{"compound": "Cd2SiGeP3Sb", "space_group": "P1", "system": "on the lattice of Cd2SiGeP3As", "method": "HSE06", "mean distance to the nearest neighbour [Å]": 2.340, "mean distance from the Sb site to its 4 nearest neighbours [Å]": 2.622}
{"compound": "Pt4MgCa2Ge3", "space_group": "P-4m2, tetragonal", "system": "(110) biaxial strain, ε∥ = -3%, ε⊥ = 0", "method": "r2SCAN", "mean distance to the nearest neighbour [Å]": 2.571, "shortest distance from Ge to its first shell of neighbours [Å]": 2.362, "longest distance from Ge to its first shell of neighbours [Å]": 2.527}
{"compound": "PbSnAs2", "space_group": "R3m, rhombohedral", "system": "applied [11-20]–[1-100] shear of +3.6%", "method": "r2SCAN+rVV10", "mean distance to the nearest neighbour [Å]": 2.875, "shortest distance from Sn to its first shell of neighbours [Å]": 2.810, "longest distance from Sn to its first shell of neighbours [Å]": 2.925}
{"compound": "barium orthosilicate (Ba2SiO4)", "space_group": "P21/m, monoclinic", "system": "(100) biaxial strain, ε∥ = -3.6%, ε⊥ = 0", "method": "HSE06", "mean distance to the nearest neighbour [Å]": 1.913, "shortest distance from Si to its first shell of neighbours [Å]": 1.628, "longest distance from Si to its first shell of neighbours [Å]": 1.631}
{"compound": "Pt3Ta", "space_group": "Pmmn, orthorhombic", "system": "fixed TaAu3 cell", "method": "PBEsol", "mean distance to the nearest neighbour [Å]": 2.790, "mean distance from the Pt site to its 12 nearest neighbours [Å]": 2.885}
{"compound": "Ba4SbI5", "space_group": "Immm, orthorhombic", "system": "fixed Ba4AsI5 cell", "method": "r2SCAN", "mean distance to the nearest neighbour [Å]": 3.447, "mean distance from the Sb site to its 6 nearest neighbours [Å]": 3.452}
{"compound": "V2CoSn", "space_group": "Immm", "system": "on the lattice of V2CoGa", "method": "r2SCAN", "mean distance to the nearest neighbour [Å]": 2.476, "mean distance from the Sn site to its 14 nearest neighbours [Å]": 2.693}
{"compound": "La2NiAl4Ge2", "space_group": "I4/mmm", "system": "+2.4% biaxial strain in the (100) plane, other dimensions held", "method": "r2SCAN", "mean distance to the nearest neighbour [Å]": 2.710, "shortest distance from La to its first shell of neighbours [Å]": 3.107, "longest distance from La to its first shell of neighbours [Å]": 3.364}
{"compound": "ZrSnS4", "space_group": "C2/m", "system": "on the lattice of ZrTiS4", "method": "r2SCAN+D3(BJ)", "mean distance to the nearest neighbour [Å]": 2.527, "mean distance from the Sn site to its 6 nearest neighbours [Å]": 2.537}
{"compound": "Hg4Mg2SSe5", "space_group": "P3m1, trigonal", "system": "(0001) biaxial strain, ε∥ = -3%, ε⊥ = 0", "method": "r2SCAN", "mean distance to the nearest neighbour [Å]": 2.554, "shortest distance from Se to its first shell of neighbours [Å]": 2.527, "longest distance from Se to its first shell of neighbours [Å]": 2.628}
{"compound": "LaAlTiO5", "space_group": "C2/c", "system": "+3% biaxial strain in the (001) plane, other dimensions held", "method": "HSE06", "mean distance to the nearest neighbour [Å]": 1.890, "shortest distance from La to its first shell of neighbours [Å]": 2.325, "longest distance from La to its first shell of neighbours [Å]": 2.658}
{"compound": "Pb2CdSnTe4", "space_group": "R3m", "system": "-1.5% uniaxial strain along [0001], other dimensions held", "method": "HSE06", "remark": "doubtful: the cell may not be fully relaxed", "mean distance to the nearest neighbour [Å]": 3.140, "shortest distance from Cd to its first shell of neighbours [Å]": 3.049, "longest distance from Cd to its first shell of neighbours [Å]": 3.085}
{"compound": "carbon ditelluride (CTe2)", "space_group": "P42/mnm, tetragonal", "method": "HSE06+D3", "remark": "doubtful: two programs disagree under rVV10", "mean distance to the nearest neighbour [Å]": 1.896, "lattice constant c [Å]": 4.843, "mean distance from the Te site to its first shell of neighbours [Å]": 1.896}
{"compound": "AlIn2P2As", "space_group": "Cm, monoclinic", "system": "fixed In2GaP2As cell", "method": "r2SCAN", "mean distance to the nearest neighbour [Å]": 2.450, "mean distance from the Al site to its 4 nearest neighbours [Å]": 2.411}
{"compound": "CoCu3", "space_group": "Cmcm", "system": "spins up-down-up-down", "method": "PBEsol", "mean distance to the nearest neighbour [Å]": 2.438}
{"compound": "Cr2B3", "space_group": "Cmcm, orthorhombic", "system": "applied [100]–[001] shear of +1.2%", "method": "r2SCAN", "mean distance to the nearest neighbour [Å]": 1.904, "shortest distance from B to its first shell of neighbours [Å]": 1.700, "longest distance from B to its first shell of neighbours [Å]": 1.763}